{"compound": "NbPt2Zn3", "space_group": "P4/mmm", "system": "on the lattice of NbNi2Zn3", "method": "AM05", "theoretical electronic band gap [eV]": 0.00}